LDA run on CdS₃Zn₂(100) surface [I-4m2, No. 119], 7.9 Å thick film finished: ionization potential (IP) = 6.0 eV
LDA run on GeMgN₂(11-20) surface [R3m, No. 160], 9.6 Å thick film finished: ionization potential (IP) = 5.1 eV
LDA run on N₄Si₃, (0001) film, ca. 7 Å thick, outermost nitrogen exchanged for phosphorus finished: ionization potential (IP) = 6.0 eV
PBE run on ordered In₀.₅Al₀.₅P₀.₅Sb₀.₅(11-20) surface [P3m1, No. 156], 4.3 Å thick film finished: ionization potential (IP) = 5.3 eV
PBE run on AlIn₄N₂Sb₃(11-20) surface [R3m, No. 160], 8.3 Å thick film finished: ionization potential (IP) = 4.5 eV
AM05 run on rock-salt RbF [Fm-3m], (001) surface, 8.6 Å film finished: ionization potential (IP) = 5.3 eV
r2SCAN run on ordered W₀.₅Mo₀.₅S₂, sheet finished: ionization potential (IP) = 6.0 eV
LDA run on BP, sheet finished: ionization potential (IP) = 5.4 eV
LDA run on MgS₃Zn₂(11-20) surface [P3m1, No. 156], 7.7 Å thick film finished: ionization potential (IP) = 6.2 eV
PBE+D3(BJ) run on InGaSe2 [R3m], sheet, 1 layer (remark: doubtful) finished: ionization potential (IP) = 6.0 eV
LDA run on Cs₂Se(001) surface [Pnma, No. 62], 10.7 Å thick film finished: ionization potential (IP) = 3.0 eV
PBEsol run on Ga4P2AsSb [R3m], (11-20) surface, 8.0 Å film finished: ionization potential (IP) = 5.0 eV
HSE06@PBE run on ordered CdS₀.₅Se₀.₅(11-20) surface [P3m1, No. 156], 8.4 Å thick film finished: ionization potential (IP) = 6.6 eV
TPSS run on ordered Sn₀.₂Ge₀.₈Se₀.₂Te₀.₈(11-20) surface [R3m, No. 160], 4.2 Å thick film finished: ionization potential (IP) = 4.5 eV
LAK run on AlN₃Sc₂(001) surface [Cmcm, No. 63], 6.5 Å thick film finished: ionization potential (IP) = 3.8 eV
PBE run on ordered Sn₀.₅Ge₀.₅O₂(100) surface [I-4m2, No. 119], 3.9 Å thick film finished: ionization potential (IP) = 7.6 eV